DFT results

When CsRb2P (space group Fm-3m) is calculated with r2SCAN, the magnetic moment is 0.0 μB/atom.
We ran r2SCAN+rVV10 on cubic AgCs₂CuF₆ (space group Fm3̄m) and found that its magnetic moment is 0.0 μB/atom.